DFT results

r2SCAN meta-GGA run on hexagonal Ta2Mn3Ge in P63/mmc finished: D(E_F) = 0.75 per eV per atom
r2SCAN meta-GGA run on tetragonal Ta2Pt9Zn in P4/mmm finished: D(E_F) = 0.091 per eV per atom
r2SCAN+rVV10 run on tetragonal TaSiSe in P4/nmm finished: D(E_F) = 0.36 per eV per atom
r2SCAN meta-GGA run on rhombohedral MgTi2Pd4Zn in R-3m finished: D(E_F) = 0.70 per eV per atom